Relaxed structures from a DFT study of Al(CH3CH(CH2)CH3)2Cp adsorbed on Al-terminated D023-ZrAl3(110)

They can include metastable forms and reference structures, such as a clean host or a free molecule. Learned potentials proposed many of the starting structures, and made any amorphous part.

A slab (Al111C13H23Zr30), relaxed in rev-vdW-DF2 with the first 80 atoms held:
177
Lattice="16.5987 0 0 -7.5872 14.7631 0 0 0 27.5" pbc="T T F"
Al 8.299 0 6
Al 15.389 0.738 6
Al 5.881 1.476 6
Al 12.971 2.215 6
Al 3.462 2.953 6
Al 10.552 3.691 6
Al 1.044 4.429 6
Al 8.134 5.167 6
Al -1.375 5.905 6
Al 5.715 6.643 6
Al -3.794 7.382 6
Al 3.296 8.12 6
Al 10.386 8.858 6
Al 0.878 9.596 6
Al 7.968 10.334 6
Al -1.541 11.072 6
Al 5.549 11.81 6
Al -3.959 12.549 6
Al 3.131 13.287 6
Al -6.378 14.025 6
Al 3.546 0.37 7.417
Zr 10.692 1.2 7.417
Zr 1.07 1.753 7.417
Al 8.216 2.583 7.417
Al -1.292 3.323 7.417
Zr 5.854 4.153 7.417
Zr 12.831 4.705 7.417
Al 3.379 5.535 7.417
Al 10.47 6.275 7.417
Zr 1.017 7.105 7.417
Zr 7.994 7.658 7.417
Al -1.458 8.488 7.417
Al 5.633 9.228 7.417
Zr -3.82 10.058 7.417
Zr 3.157 10.611 7.417
Al 10.303 11.441 7.417
Al 0.796 12.181 7.417
Zr 7.942 13.011 7.417
Zr -1.68 13.563 7.417
Al 5.466 14.393 7.417
Al 8.299 0 8.834
Al 15.389 0.738 8.834
Al 5.881 1.476 8.834
Al 12.971 2.215 8.834
Al 3.462 2.953 8.834
Al 10.552 3.691 8.834
Al 1.044 4.429 8.834
Al 8.134 5.167 8.834
Al -1.375 5.905 8.834
Al 5.715 6.643 8.834
Al -3.794 7.382 8.834
Al 3.296 8.12 8.834
Al 10.386 8.858 8.834
Al 0.878 9.596 8.834
Al 7.968 10.334 8.834
Al -1.541 11.072 8.834
Al 5.549 11.81 8.834
Al -3.959 12.549 8.834
Al 3.131 13.287 8.834
Al -6.378 14.025 8.834
Zr 3.488 0.276 10.25
Al 10.634 1.106 10.25
Al 1.127 1.846 10.25
Zr 8.273 2.676 10.25
Zr -1.349 3.229 10.25
Al 5.797 4.059 10.25
Al 12.889 4.799 10.25
Zr 3.436 5.629 10.25
Zr 10.413 6.182 10.25
Al 0.96 7.012 10.25
Al 8.051 7.752 10.25
Zr -1.401 8.582 10.25
Zr 5.576 9.134 10.25
Al -3.877 9.964 10.25
Al 3.214 10.704 10.25
Zr 10.36 11.534 10.25
Zr 0.738 12.087 10.25
Al 7.885 12.917 10.25
Al -1.623 13.657 10.25
Zr 5.523 14.487 10.25
Al 8.297 0.001 11.58
Al 5.881 1.476 11.582
Al 3.458 2.952 11.578
Al 1.045 4.425 11.578
Al -1.375 5.906 11.583
Al -3.792 7.38 11.581
Al 10.387 8.865 11.566
Al 7.967 10.338 11.556
Al 5.553 11.813 11.566
Al 3.136 13.29 11.568
Al 15.37 0.74 11.716
Al 12.979 2.209 11.718
Al 10.531 3.705 11.718
Al 8.147 5.158 11.719
Al 5.698 6.655 11.723
Al 3.313 8.112 11.722
Al 0.865 9.604 11.72
Al -1.519 11.061 11.719
Al -3.97 12.555 11.722
Al -6.368 14.009 11.716
Zr 10.669 1.196 13.044
Zr 1.064 1.743 13.037
Zr 5.844 4.144 13.05
Zr 12.833 4.722 13.046
Zr 8.004 7.675 13.044
Zr -3.813 10.037 13.046
Zr 3.173 10.631 13.049
Zr -1.667 13.571 13.048
Zr 1.015 7.091 13.05
Zr 7.96 13.036 13.167
Al 3.489 0.273 13.408
Al 8.255 2.666 13.409
Al -1.351 3.23 13.4
Al 3.431 5.62 13.409
Al 10.418 6.19 13.409
Al -1.401 8.562 13.41
Al 5.591 9.158 13.439
Al 10.375 11.5 13.38
Al 0.745 12.097 13.406
Al 5.487 14.482 13.392
Al 8.287 0.006 14.23
Al 5.872 1.476 14.232
Al 3.452 2.955 14.216
Al 1.05 4.421 14.217
Al -1.371 5.898 14.232
Al -3.783 7.374 14.23
Al 10.41 8.837 14.202
Al 8 10.322 14.189
Al 5.546 11.833 14.217
Al 3.103 13.3 14.204
Al 12.954 2.222 14.538
Al -3.951 12.535 14.55
Al 10.535 3.7 14.553
Al 8.136 5.169 14.557
Al 5.714 6.652 14.562
Al 3.304 8.12 14.559
Al 0.88 9.6 14.557
Al -1.524 11.062 14.554
Al 15.325 0.751 14.653
Al -6.343 13.972 14.651
H 4.988 12.565 16.204
Al 7.668 12.543 16.325
H 8.176 10.062 16.362
H 9.701 10.953 16.368
H 2.161 1.091 16.474
H -0.159 2.469 16.482
C 1.191 0.691 16.762
C -0.044 1.422 16.757
C 8.721 10.893 16.888
H 4.588 10.204 17.032
C 5.745 12.722 17.009
H 5.635 13.811 17.191
C 15.567 0.607 17.334
C -6.636 14.197 17.337
H 14.543 0.908 17.552
H 10.372 8.771 17.616
H -5.883 13.442 17.553
H 8.676 8.237 17.673
C 8.569 14.108 17.67
H 6.193 10.034 17.776
C 5.177 10.428 17.937
C 9.432 8.848 18.191
C 5.196 11.934 18.215
C 8.989 10.314 18.298
H 4.141 12.245 18.355
H -5.615 11.161 18.491
H 8.175 13.463 18.458
H 4.729 9.871 18.775
H 8.053 10.329 18.883
C 10.042 11.116 19.066
H 9.608 8.407 19.184
H 9.722 12.146 19.276
H 6.978 11.955 19.491
C 5.923 12.269 19.52
H 5.896 13.352 19.724
H 10.266 10.637 20.031
H 5.455 11.756 20.374

A slab (Al111C13H23Zr30), relaxed in rev-vdW-DF2 with the first 80 atoms held:
177
Lattice="16.5987 0 0 -7.5872 14.7631 0 0 0 27.5" pbc="T T F"
Al 8.299 0 6
Al 15.389 0.738 6
Al 5.881 1.476 6
Al 12.971 2.215 6
Al 3.462 2.953 6
Al 10.552 3.691 6
Al 1.044 4.429 6
Al 8.134 5.167 6
Al -1.375 5.905 6
Al 5.715 6.643 6
Al -3.794 7.382 6
Al 3.296 8.12 6
Al 10.386 8.858 6
Al 0.878 9.596 6
Al 7.968 10.334 6
Al -1.541 11.072 6
Al 5.549 11.81 6
Al -3.959 12.549 6
Al 3.131 13.287 6
Al -6.378 14.025 6
Al 3.546 0.37 7.417
Zr 10.692 1.2 7.417
Zr 1.07 1.753 7.417
Al 8.216 2.583 7.417
Al -1.292 3.323 7.417
Zr 5.854 4.153 7.417
Zr 12.831 4.705 7.417
Al 3.379 5.535 7.417
Al 10.47 6.275 7.417
Zr 1.017 7.105 7.417
Zr 7.994 7.658 7.417
Al -1.458 8.488 7.417
Al 5.633 9.228 7.417
Zr -3.82 10.058 7.417
Zr 3.157 10.611 7.417
Al 10.303 11.441 7.417
Al 0.796 12.181 7.417
Zr 7.942 13.011 7.417
Zr -1.68 13.563 7.417
Al 5.466 14.393 7.417
Al 8.299 0 8.834
Al 15.389 0.738 8.834
Al 5.881 1.476 8.834
Al 12.971 2.215 8.834
Al 3.462 2.953 8.834
Al 10.552 3.691 8.834
Al 1.044 4.429 8.834
Al 8.134 5.167 8.834
Al -1.375 5.905 8.834
Al 5.715 6.643 8.834
Al -3.794 7.382 8.834
Al 3.296 8.12 8.834
Al 10.386 8.858 8.834
Al 0.878 9.596 8.834
Al 7.968 10.334 8.834
Al -1.541 11.072 8.834
Al 5.549 11.81 8.834
Al -3.959 12.549 8.834
Al 3.131 13.287 8.834
Al -6.378 14.025 8.834
Zr 3.488 0.276 10.25
Al 10.634 1.106 10.25
Al 1.127 1.846 10.25
Zr 8.273 2.676 10.25
Zr -1.349 3.229 10.25
Al 5.797 4.059 10.25
Al 12.889 4.799 10.25
Zr 3.436 5.629 10.25
Zr 10.413 6.182 10.25
Al 0.96 7.012 10.25
Al 8.051 7.752 10.25
Zr -1.401 8.582 10.25
Zr 5.576 9.134 10.25
Al -3.877 9.964 10.25
Al 3.214 10.704 10.25
Zr 10.36 11.534 10.25
Zr 0.738 12.087 10.25
Al 7.885 12.917 10.25
Al -1.623 13.657 10.25
Zr 5.523 14.487 10.25
Al 8.294 -0.001 11.573
Al 5.881 1.471 11.581
Al 3.463 2.953 11.582
Al 1.047 4.428 11.581
Al -1.376 5.914 11.559
Al -3.797 7.386 11.566
Al 10.394 8.856 11.565
Al 7.971 10.336 11.57
Al 5.546 11.813 11.58
Al 3.131 13.286 11.582
Al 15.366 0.753 11.718
Al 12.984 2.205 11.719
Al 10.535 3.703 11.723
Al 8.151 5.157 11.723
Al 5.702 6.65 11.721
Al 3.321 8.108 11.719
Al 0.869 9.601 11.718
Al -1.528 11.054 11.724
Al -3.975 12.551 11.716
Al -6.372 14.021 11.712
Zr 10.681 1.191 13.049
Zr 1.07 1.771 13.045
Zr 12.842 4.723 13.047
Zr 1.029 7.081 13.038
Zr 8.007 7.675 13.044
Zr 7.916 13.005 13.041
Zr -1.681 13.552 13.042
Zr 5.852 4.136 13.051
Zr 3.169 10.617 13.05
Zr -3.799 10.08 13.17
Al 3.485 0.276 13.383
Al 8.268 2.669 13.411
Al -1.344 3.233 13.415
Al 3.437 5.606 13.406
Al 10.428 6.21 13.421
Al -1.383 8.539 13.363
Al 5.584 9.145 13.412
Al 10.332 11.544 13.415
Al 0.732 12.071 13.436
Al 5.504 14.476 13.406
Al 8.298 0.003 14.206
Al 5.885 1.465 14.222
Al 3.466 2.946 14.231
Al 1.053 4.423 14.231
Al -1.347 5.881 14.191
Al -3.757 7.351 14.204
Al 10.365 8.887 14.202
Al 7.95 10.35 14.207
Al 5.538 11.815 14.23
Al 3.124 13.284 14.23
Al 0.888 9.567 14.542
Al -6.41 14.042 14.523
Al 15.368 0.745 14.555
Al 12.971 2.213 14.559
Al 10.551 3.702 14.56
Al 8.144 5.17 14.559
Al 5.716 6.645 14.559
Al 3.314 8.104 14.556
Al -1.522 10.991 14.688
Al -4.024 12.573 14.659
H -1.397 7.186 16.178
Al -4.052 9.419 16.188
H -1.108 13.516 16.236
H 9.448 8.103 16.314
C -1.862 12.844 16.639
H 10.286 10.576 16.738
H -3.678 14.154 16.685
H 12.678 6.919 16.779
C -3.253 13.154 16.781
H 8.009 10.004 17.042
H -2.442 5.112 17.129
C -3.266 7.757 17.109
C -1.835 7.215 17.204
C 10.752 9.659 17.15
C -1.637 11.555 17.151
C 9.653 8.58 17.298
H -0.658 11.112 17.317
C -3.854 12.071 17.483
H -0.791 9.094 17.567
C 8.335 9.217 17.746
C -2.888 11.068 17.68
H -0.803 5.37 17.787
C -1.825 5.782 17.751
H 7.525 8.472 17.815
H -4.891 12.039 17.809
H 10.887 6.858 17.88
C -0.901 8.102 18.024
H 0.103 7.656 18.092
H -3.629 7.947 18.143
C 10.033 7.441 18.247
H 11.061 9.936 18.181
H -2.989 10.207 18.34
H 9.186 6.748 18.373
H 8.453 9.694 18.734
H -2.237 5.761 18.774
H -1.283 8.232 19.051
H 10.295 7.837 19.243

A slab (Al111C13H23Zr30), relaxed in rev-vdW-DF2 with the first 80 atoms held:
177
Lattice="16.5987 0 0 -7.5872 14.7631 0 0 0 27.5" pbc="T T F"
Al 8.299 0 6
Al 15.389 0.738 6
Al 5.881 1.476 6
Al 12.971 2.215 6
Al 3.462 2.953 6
Al 10.552 3.691 6
Al 1.044 4.429 6
Al 8.134 5.167 6
Al -1.375 5.905 6
Al 5.715 6.643 6
Al -3.794 7.382 6
Al 3.296 8.12 6
Al 10.386 8.858 6
Al 0.878 9.596 6
Al 7.968 10.334 6
Al -1.541 11.072 6
Al 5.549 11.81 6
Al -3.959 12.549 6
Al 3.131 13.287 6
Al -6.378 14.025 6
Al 3.546 0.37 7.417
Zr 10.692 1.2 7.417
Zr 1.07 1.753 7.417
Al 8.216 2.583 7.417
Al -1.292 3.323 7.417
Zr 5.854 4.153 7.417
Zr 12.831 4.705 7.417
Al 3.379 5.535 7.417
Al 10.47 6.275 7.417
Zr 1.017 7.105 7.417
Zr 7.994 7.658 7.417
Al -1.458 8.488 7.417
Al 5.633 9.228 7.417
Zr -3.82 10.058 7.417
Zr 3.157 10.611 7.417
Al 10.303 11.441 7.417
Al 0.796 12.181 7.417
Zr 7.942 13.011 7.417
Zr -1.68 13.563 7.417
Al 5.466 14.393 7.417
Al 8.299 0 8.834
Al 15.389 0.738 8.834
Al 5.881 1.476 8.834
Al 12.971 2.215 8.834
Al 3.462 2.953 8.834
Al 10.552 3.691 8.834
Al 1.044 4.429 8.834
Al 8.134 5.167 8.834
Al -1.375 5.905 8.834
Al 5.715 6.643 8.834
Al -3.794 7.382 8.834
Al 3.296 8.12 8.834
Al 10.386 8.858 8.834
Al 0.878 9.596 8.834
Al 7.968 10.334 8.834
Al -1.541 11.072 8.834
Al 5.549 11.81 8.834
Al -3.959 12.549 8.834
Al 3.131 13.287 8.834
Al -6.378 14.025 8.834
Zr 3.488 0.276 10.25
Al 10.634 1.106 10.25
Al 1.127 1.846 10.25
Zr 8.273 2.676 10.25
Zr -1.349 3.229 10.25
Al 5.797 4.059 10.25
Al 12.889 4.799 10.25
Zr 3.436 5.629 10.25
Zr 10.413 6.182 10.25
Al 0.96 7.012 10.25
Al 8.051 7.752 10.25
Zr -1.401 8.582 10.25
Zr 5.576 9.134 10.25
Al -3.877 9.964 10.25
Al 3.214 10.704 10.25
Zr 10.36 11.534 10.25
Zr 0.738 12.087 10.25
Al 7.885 12.917 10.25
Al -1.623 13.657 10.25
Zr 5.523 14.487 10.25
Al 8.3 0.006 11.569
Al 5.878 1.481 11.561
Al 3.465 2.954 11.558
Al 1.05 4.433 11.57
Al -1.376 5.906 11.581
Al -3.792 7.382 11.583
Al 10.384 8.857 11.578
Al 7.968 10.331 11.574
Al 5.549 11.811 11.583
Al 3.133 13.286 11.581
Al 15.375 0.747 11.719
Al 12.992 2.202 11.718
Al 10.543 3.696 11.719
Al 8.142 5.151 11.716
Al 5.695 6.644 11.72
Al 3.308 8.112 11.723
Al 0.858 9.609 11.719
Al -1.527 11.063 11.719
Al -3.975 12.56 11.722
Al -6.36 14.016 11.722
Zr 10.696 1.179 13.046
Zr 1.081 1.77 13.046
Zr 12.846 4.714 13.046
Zr 0.997 7.1 13.048
Zr 7.989 7.652 13.036
Zr 3.159 10.625 13.049
Zr 7.939 12.999 13.049
Zr -1.67 13.581 13.044
Zr -3.83 10.05 13.05
Zr 5.869 4.182 13.177
Al 3.506 0.302 13.426
Al 8.287 2.65 13.401
Al -1.343 3.239 13.407
Al 3.399 5.623 13.368
Al 10.416 6.184 13.389
Al -1.418 8.571 13.41
Al 5.574 9.135 13.413
Al 10.357 11.528 13.41
Al 0.745 12.097 13.409
Al 5.521 14.467 13.408
Al 5.911 1.47 14.206
Al 3.443 2.971 14.193
Al 1.019 4.437 14.21
Al -1.385 5.91 14.231
Al 12.797 7.382 14.232
Al 10.377 8.861 14.217
Al 7.977 10.333 14.208
Al 5.552 11.804 14.232
Al 3.139 13.279 14.231
Al 0.73 14.746 14.208
Al 10.568 3.681 14.54
Al 15.388 0.742 14.556
Al 12.986 2.204 14.553
Al 3.283 8.118 14.553
Al 0.862 9.605 14.556
Al -1.537 11.074 14.557
Al -3.96 12.56 14.559
Al -6.368 14.028 14.559
Al 8.182 5.134 14.654
Al 5.656 6.657 14.655
H 3.173 4.779 16.279
H 5.806 1.359 16.366
H 7.436 2.068 16.393
Al 5.568 3.859 16.4
H 7.177 8.366 16.413
H 3.2 3.026 16.521
H 9.334 6.745 16.498
C 8.317 6.463 16.769
C 7.178 7.334 16.756
C 6.454 2.103 16.911
C 3.611 3.99 16.923
C 6.1 6.656 17.336
C 7.935 5.259 17.386
H 5.12 7.078 17.547
H 8.594 4.423 17.612
H -1.33 14.188 17.589
H 0.39 14.638 17.626
C 6.545 5.34 17.719
H 2.781 6.311 18.149
H 1.882 3.961 18.194
C -0.57 14.744 18.161
C 6.644 1.462 18.304
C 2.969 4.14 18.323
H 6.088 4.768 18.531
H 8.674 2.188 18.593
H 5.687 1.513 18.851
H 3.369 2.08 18.928
C 3.108 5.557 18.884
C 7.71 2.183 19.131
H -0.46 14.26 19.145
H 4.147 5.782 19.169
C 3.475 3.103 19.324
H 7.441 3.225 19.356
H 4.539 3.264 19.56
H 2.49 5.679 19.786
H 7.871 1.67 20.091
H 2.915 3.159 20.27

A slab (Al111C13H23Zr30), relaxed in rev-vdW-DF2 with the first 80 atoms held:
177
Lattice="16.5987 0 0 -7.5872 14.7631 0 0 0 27.5" pbc="T T F"
Al 8.299 0 6
Al 15.389 0.738 6
Al 5.881 1.476 6
Al 12.971 2.215 6
Al 3.462 2.953 6
Al 10.552 3.691 6
Al 1.044 4.429 6
Al 8.134 5.167 6
Al -1.375 5.905 6
Al 5.715 6.643 6
Al -3.794 7.382 6
Al 3.296 8.12 6
Al 10.386 8.858 6
Al 0.878 9.596 6
Al 7.968 10.334 6
Al -1.541 11.072 6
Al 5.549 11.81 6
Al -3.959 12.549 6
Al 3.131 13.287 6
Al -6.378 14.025 6
Al 3.546 0.37 7.417
Zr 10.692 1.2 7.417
Zr 1.07 1.753 7.417
Al 8.216 2.583 7.417
Al -1.292 3.323 7.417
Zr 5.854 4.153 7.417
Zr 12.831 4.705 7.417
Al 3.379 5.535 7.417
Al 10.47 6.275 7.417
Zr 1.017 7.105 7.417
Zr 7.994 7.658 7.417
Al -1.458 8.488 7.417
Al 5.633 9.228 7.417
Zr -3.82 10.058 7.417
Zr 3.157 10.611 7.417
Al 10.303 11.441 7.417
Al 0.796 12.181 7.417
Zr 7.942 13.011 7.417
Zr -1.68 13.563 7.417
Al 5.466 14.393 7.417
Al 8.299 0 8.834
Al 15.389 0.738 8.834
Al 5.881 1.476 8.834
Al 12.971 2.215 8.834
Al 3.462 2.953 8.834
Al 10.552 3.691 8.834
Al 1.044 4.429 8.834
Al 8.134 5.167 8.834
Al -1.375 5.905 8.834
Al 5.715 6.643 8.834
Al -3.794 7.382 8.834
Al 3.296 8.12 8.834
Al 10.386 8.858 8.834
Al 0.878 9.596 8.834
Al 7.968 10.334 8.834
Al -1.541 11.072 8.834
Al 5.549 11.81 8.834
Al -3.959 12.549 8.834
Al 3.131 13.287 8.834
Al -6.378 14.025 8.834
Zr 3.488 0.276 10.25
Al 10.634 1.106 10.25
Al 1.127 1.846 10.25
Zr 8.273 2.676 10.25
Zr -1.349 3.229 10.25
Al 5.797 4.059 10.25
Al 12.889 4.799 10.25
Zr 3.436 5.629 10.25
Zr 10.413 6.182 10.25
Al 0.96 7.012 10.25
Al 8.051 7.752 10.25
Zr -1.401 8.582 10.25
Zr 5.576 9.134 10.25
Al -3.877 9.964 10.25
Al 3.214 10.704 10.25
Zr 10.36 11.534 10.25
Zr 0.738 12.087 10.25
Al 7.885 12.917 10.25
Al -1.623 13.657 10.25
Zr 5.523 14.487 10.25
Al 1.059 4.424 11.549
Al 5.875 1.478 11.582
Al 3.453 2.962 11.578
Al -1.368 5.901 11.574
Al 12.802 7.38 11.581
Al 10.385 8.862 11.586
Al 7.972 10.333 11.582
Al 5.552 11.811 11.574
Al 3.135 13.283 11.585
Al 0.711 14.762 11.581
Al 15.359 0.757 11.748
Al 12.954 2.223 11.67
Al 10.524 3.709 11.722
Al 8.146 5.161 11.722
Al 5.701 6.653 11.725
Al 3.318 8.111 11.723
Al 0.87 9.609 11.717
Al -1.516 11.059 11.719
Al -3.962 12.546 11.688
Al -6.369 14.023 11.708
Zr 10.667 1.185 13.04
Zr 12.835 4.733 13.047
Zr 1.014 7.098 13.042
Zr -3.813 10.044 13.037
Zr -1.665 13.563 13.046
Zr 1.064 1.756 13.127
Zr 5.843 4.135 13.055
Zr 8.003 7.675 13.057
Zr 3.176 10.623 13.053
Zr 7.955 13.014 13.051
Al 10.375 11.521 13.308
Al 5.521 14.488 13.332
Al 3.469 0.194 13.414
Al 8.254 2.658 13.41
Al -1.406 3.178 13.431
Al 3.423 5.602 13.412
Al 10.424 6.209 13.407
Al -1.4 8.572 13.399
Al 5.595 9.16 13.402
Al 0.762 12.106 13.389
Al 0.989 4.508 14.149
Al 5.879 1.452 14.23
Al 3.52 2.918 14.201
Al -1.392 5.925 14.217
Al -3.794 7.402 14.23
Al 10.393 8.867 14.238
Al 7.979 10.349 14.225
Al 5.564 11.831 14.215
Al 3.133 13.286 14.237
Al 0.705 14.758 14.231
Al 12.863 2.25 14.453
Al 0.881 9.606 14.548
Al -1.498 11.057 14.536
Al 10.518 3.71 14.555
Al 8.142 5.166 14.552
Al 5.703 6.657 14.557
Al 3.316 8.116 14.554
Al -3.907 12.474 14.614
Al -6.44 13.958 14.675
Al 15.331 0.578 14.884
Al 1.174 2.199 15.785
H 13.412 0.619 16.547
H 7.508 12.715 16.554
C -4.631 12.441 16.711
C 14.501 0.695 16.762
H -4.547 11.355 16.785
C -5.909 13.142 16.796
H 9.735 12.627 16.919
H 2.189 4.09 17.014
C -3.623 13.369 17.114
H 14.638 1.716 17.163
H -1.055 3.808 17.231
H 5.854 12.879 17.172
H -2.555 13.159 17.159
H -0.109 5.311 17.34
C -5.62 14.449 17.283
C 6.92 12.996 17.441
C -4.226 14.599 17.418
C 1.695 3.199 17.452
H 1.214 0.41 17.59
H 3.887 0.744 17.704
H 2.513 2.623 17.925
C -0.467 4.444 17.918
C 7.203 14.432 17.878
H 7.14 12.279 18.248
H 8.271 14.491 18.156
C 0.7 3.664 18.526
H -1.153 4.815 18.696
H -0.351 1.776 18.76
H 5.301 14.673 18.902
C 13.963 -0.001 19.129
H 1.241 4.357 19.2
C 0.207 2.496 19.377
H 14.147 1.025 19.479
H 1.045 1.959 19.847
H 6.606 14.071 19.955
H -0.468 2.838 20.176
